{"compound": "BiTiNbO6", "space_group": "P1, no. 1", "method": "G0W0 from r2SCAN (with r2SCAN's spin-orbit coupling added)", "smallest direct bandgap in single-shot GW (G₀W₀) with spin–orbit effects [eV]": 4.05, "computed offset of the smallest direct gap above the band gap in G0W0 with SOC [eV]": 0.18}
{"compound": "La6WO12", "space_group": "R-3, no. 148", "method": "DFT (r2SCAN)", "lattice thermal conductivity along the most conductive direction at room temperature (BTE, r2SCAN) [W m-1 K-1]": 3.99}